the bcc Mo(110) / 7.1 N atoms per nm² / bcc W(110) junction, listed from the bottom up, strained by up to 0.3%, close-packed rows parallel by r2SCAN (remark: an idealized interface) => areal Bader charge density of the N -10.8 e/nm²